Computed values

| crystal | space group | method | result |
|---|---|---|---|
| BaSnAs2 | I-42d | r²SCAN+rVV10 | occupied As 4s band centre relative to the VBM -10.76 eV; number of electrons in occupied 4p states per As atom 4.1; occupied As 4p band centre relative to the VBM -2.58 eV |
| orthorhombic AuKPuS3 | Cmcm | r²SCAN+rVV10 | occupied Pu 5f band centre relative to the VBM -1.37 eV; number of electrons in occupied 3p states per S atom 4.6; occupied S 3p band centre relative to the VBM -2.69 eV |
| orthorhombic AgGa4Te7 | Pmn2_1 | r²SCAN+rVV10 | occupied Te 5s band centre relative to the VBM -10.92 eV; number of electrons in occupied 5p states per Te atom 4.2; occupied Te 5p band centre relative to the VBM -2.40 eV |
| orthorhombic ClGeI3 | Pmn2_1 | r²SCAN+rVV10 | occupied Cl 3p band centre relative to the VBM -2.82 eV |